Simulation summary

formula, system, functional, remark, ⁶⁷Zn C_Q [MHz]
low-density amorphous InGaZnO4 (5.53 g/cm³), "Zn atom (bonded to 4 O; 3.62 Å from the defect) at an O vacancy (charge 0; the missing O was bonded to 2 In and 1 Ga; nearest metals Ga at 1.2 Å, In at 1.8 Å, In at 2.6 Å, Ga at 3.3 Å and Zn at 3.6 Å)", LAK on r2SCAN geometries, such values missed their lab check; a learned potential made the glass, 20.3